Simulation summary

formula  symmetry  system  theory  remark  result
CrIr₇  No. 225  -  OFR2  -  N(E) within ~0.4 eV of EF 0.835 states/eV per atom; spin polarization P close to the Fermi level 14.73 %; maximum site-projected spin moment 2.329 μB
ZrPd₆Au₂  No. 12  -  DFT-PBEsol  -  N(E) within ~0.4 eV of EF 0.570 states/eV per atom
WC-type NbN  No. 187  As substituting for Nb (AsNb), 1 in 18  r²SCAN+SOC  -  N(E) within ~0.4 eV of EF 0.119 states/eV per atom
La₆Sn₂NO  No. 225  C substituting for N (CN), 1 in 4  mBEEF  -  N(E) within ~0.4 eV of EF 0.744 states/eV per atom
V₅IrGa₂  No. 139  -  DFT-HSE06  -  N(E) within ~0.4 eV of EF 0.647 states/eV per atom
Sc3ZnO  P63/m  N substituting for O, 1 in 6  DFT-r2SCAN  -  N(E) within ~0.4 eV of EF 0.754 states/eV per atom
NbRuIr₂  No. 123  Ag substituting for Ir (AgIr), 1 in 16  DFT-r2SCAN  -  N(E) within ~0.4 eV of EF 0.649 states/eV per atom
Ru11Rh3  P3m1  Ag substituting for Ru (site 11 of 11), 9.09% Ag  DFT-HSE06  -  N(E) within ~0.4 eV of EF 0.687 states/eV per atom
HfCoNiSi3  R3m  -  DFT-r2SCAN  -  N(E) within ~0.4 eV of EF 0.348 states/eV per atom
Pd₉NiSn₂  No. 123  -  DFT-r2SCAN  not the ground state; doubtful  N(E) within ~0.4 eV of EF 0.993 states/eV per atom
Fe₅Rh  No. 164  -  DFT-PBEsol  -  N(E) within ~0.4 eV of EF 0.842 states/eV per atom; spin polarization P close to the Fermi level 8.73 %; maximum site-projected spin moment 2.625 μB
NbCoAl  No. 107  Ta substituting for Nb (TaNb), 1 in 9  DFT-HSE06  -  N(E) within ~0.4 eV of EF 0.338 states/eV per atom; spin polarization P close to the Fermi level -5.59 %; total magnetic moment per cell 15.2 μB; maximum site-projected spin moment 1.783 μB
Rh3Ga4  R-3m  Ir substituting for Rh (14-fold site), 1 in 12  HISS  -  N(E) within ~0.4 eV of EF 0.331 states/eV per atom
L12 CrPt₃  -  As substituting for Cr (AsCr), 1 in 8  DFT-PBEsol  -  N(E) within ~0.4 eV of EF 1.098 states/eV per atom; spin polarization P close to the Fermi level 54.09 %; total magnetic moment per cell 19.41 μB; maximum site-projected spin moment 2.745 μB
InB₄Sb₅  No. 8  -  HISS  -  N(E) within ~0.4 eV of EF 0.070 states/eV per atom
6R-TaS₂  -  I substituting for S (IS) (site 4 of 4), 1 in 16  rVV10  -  N(E) within ~0.4 eV of EF 0.590 states/eV per atom